When monoclinic Ta2AlGaB2 (Pm) is calculated with SCAN (remark: doubtful: it includes the strain energy of another functional's geometry), the mixing enthalpy with respect to Cmcm TaAlB and Cmcm TaGaB is -11.57 meV atom⁻¹.